Computed values

With ωB97M-V//r²SCAN+rVV10, we obtain for the reaction O-H* + HfCp(OMe)3 → O-Hf(C5H5)(OMe)2* + MeOH (HfCp(OMe)3 = (cyclopentadienyl)trimethoxohafnium) on methylated a-SiO2 slab modeling SiOCH, bearing 2.8 Si-CH3 groups and 1.4 OH groups per nm² (1.45 nm² cell) (remark: r2SCAN+rVV10 missed its lab check on barriers; one patch of a glass that a learned potential made; the slab may have a lower form) a surface reaction barrier starting from the adsorbed state of 0.41 eV and an apparent activation energy relative to the separated reactants of -0.83 eV.
With rev-vdW-DF2//r²SCAN+rVV10, we obtain for the reaction Si-H* + MoO2Cl2 → Si-MoO2Cl* + HCl (with one of its O inserted into a bond of the surface) on Si(100) (2×1) reconstructed surface with every dimer atom capped by one H (1.18 nm² cell) (remark: r2SCAN+rVV10 missed its lab check on barriers; a lower, reacted state exists; a spin crossing wasn't calculated; a structure isn't fully relaxed; other bonds change too; the saddle may be that of another motion) a surface reaction barrier starting from the adsorbed state of 1.10 eV.
With rev-vdW-DF2//r²SCAN+rVV10, we obtain for the reaction BuSH → SBu* + H* (by S-H scission, opening one of the surface's Si-N bonds; BuSH = butanethiol) on β-Si3N4(0001) with 6.0 OH/nm² and 6.0 NH/nm² (1.50 nm² cell) (remark: r2SCAN+rVV10 missed its lab check on barriers; a higher saddle may lie on the way; a lower path may exist; the slab has a lower form) a surface reaction barrier starting from the adsorbed state of 2.33 eV and an apparent activation energy relative to the separated reactants of 1.79 eV.
With RPBE//r²SCAN+rVV10, we obtain for the reaction SiCl2* → SiCl* + Cl* (decomposition of an adsorbed fragment; the group's Cl moves to a surface Ge atom that is bonded to its site) bridging neighbouring atoms of two dimers in one row (Si and Si) on otherwise clean Si0.5Ge0.5(001)-2×1, strained to the lattice of Si (−2.0%) (2.36 nm² cell) (remark: r2SCAN+rVV10 missed its lab check on barriers; one random arrangement of the alloy; the reference surface relaxed to a lower form) a forward activation energy of 0.65 eV and a reverse activation barrier Ea(rev) of 0.32 eV.